rock-salt yttrium monosulfide (0 0 1) (Fm-3m, No. 225), thickness t = 8.2 Å | r2SCAN+SOC | average DOS within approximately ±0.2 eV of the Fermi level: 0.321 states/eV per atom
Zr3FeAl3Si2 (P-62m, No. 189), hafnium-on-zirconium substitution, x_Hf = 16.7% | r2SCAN-L | average DOS within approximately ±0.4 eV of the Fermi level: 0.619 states/eV per atom
InGaNSb (1 0 0) (Pmn2_1, No. 31), thickness t = 11.5 Å | GAM (remark: doubtful: it includes the strain energy of another functional's geometry) | surface formation energy: 0.0 J/m^2
Y2CrFe3Co2C2 (Fmmm) | PBEsol | mean atomic volume: 12 Å3/atom
A15 Ti3Pd, tantalum-on-titanium substitution, 1 in every 24 substituted | r2SCAN | a-axis length: 5.045 Å | average distance from the impurity site to the 14 nearest atoms: 2.938 Å | relative change in volume per atom: 0.260 %
BaCaSn2O6 (Pmn21), neutral Ca-on-Ba antisite, 40-atom cell | GW (G0W0 from HSE06) | calculated maximum gap around the Fermi energy: 3.947 eV | calculated E_LUMO − E_HOMO: 3.947 eV
Sc2Pt2Ga (Immm, No. 71), germanium-on-gallium substitution, 1 in every 6 substituted | r2SCAN+D3(BJ)-ATM+SOC | average DOS within approximately ±0.4 eV of the Fermi level: 0.605 states/eV per atom
Hg2As3Br (1 0 0) (C2/c, No. 15), thickness t = 8.0 Å | HISS | VBM depth below vacuum: 5.8 eV
Ca4Mg3CoS8 (Fmm2) | HSE06 | calculated bandgap energy: 2.4 eV
BaCa2Mg (1 1 0) (P4/mmm, No. 123), thickness t = 11.1 Å | MS-PBEl | WF: 2.5 eV
Ti2Nb3CN4 (P-6m2, No. 187), neutral carbon vacancy, 40 atoms/cell | HSE06 | average DOS within approximately ±0.4 eV of the Fermi level: 0.231 states/eV per atom
TaSeTe (P3m1) | rVV10 | formation enthalpy: -0.5 eV/atom